Computed values

cubic Si₃N₄, Hᵢ by r2SCAN meta-GGA => change in the cell's net magnetic moment due to a single hydrogen interstitial 0.98 μB